Computed values

MgRb4P2 (R-3m); DFT-LDA; average volume per atom: 38 Å³ per atom
ZnFe2Ti3 (P4/mmm); GGA-PBEsol; average volume per atom: 13 Å³ per atom
SiGe9 (I-4m2), +1.6% [110] uniaxial strain; AM05; average volume per atom: 23 Å³ per atom
NiPtGe2Si2 (R-3m), +2.4% [0001] uniaxial strain; MACE-MPA-0 (machine-learned potential); average volume per atom: 16 Å³ per atom